DFT results

| Crystal | Case | Method | Result |
|---|---|---|---|
| bare Mo(110) | inhibitor layer of 3-hexyne (bound by hexyne → C6H9* + ½ H2), 1.54 nm² cell, 0.7 molecules per nm² | r2SCAN+rVV10 | Φ 4.31 eV |
| CH3C(CH2)C(CH2)(CH3)O adsorbed on Ru(10-11) | - | rev-vdW-DF2 | shortest interfacial C–Ru bond, adsorbate C to surface Ru 2.13 Å; shortest interfacial H–Ru bond, adsorbate H to surface Ru 1.99 Å; shortest interfacial O–Ru bond, adsorbate O to surface Ru 2.00 Å; longest C-C bond length in the adsorbate 1.56 Å; C–H bond distance in the adsorbate 1.15 Å; C–O bond distance in the adsorbate 1.45 Å |